Simulation summary

gas-phase dissociative ionization e⁻ + Zn(EtCp) → Zn⁺ + EtCp + 2 e⁻ by r2SCAN-D4//ωB97X-D3(BJ) (remark: not checked against measurements) → thermochemical threshold at 0 K 10.08 eV